Crystal & Space group & Method & Remark & Net moment [μB per atom] \\
\hline
CoTi2S3 & P6322 & HSE06 & not the ground state & 0.7 \\